Q: What does r2SCAN give for Bi substituting for Ge (site 2 of 3) in BaSrGe3 (C2/c) (1 in 18)?
A: The lattice constant a is 4.892 Å, the lattice constant b is 28.78 Å, the lattice constant c is 4.200 Å, the mean distance from the doped site to its 3 nearest neighbours is 2.905 Å and the change in volume per atom is 3.154 %.

Q: What does r2SCAN give for a (11-20)-oriented trigonal Li2UN2 surface (P-3m1, #164) (5.2 Å slab)?
A: The work function is 2.98 eV.

Q: What does r²SCAN+D3(BJ) give for the (11-20) surface of Sc2InS (R-3m) (7.1 Å film)?
A: The surface energy is 1.41 J/m2.

Task: estimate the BEEF-vdW result for a neutral Cu vacancy in YV4Cu3O12 (Im-3) (40-atom cell).
Answer: density of states within about 0.4 eV of the Fermi level 0.365 states/eV per atom, spin polarisation near the Fermi level 52.39 %, net spin moment of the cell 2.713 μB and largest spin moment on one atom 0.649 μB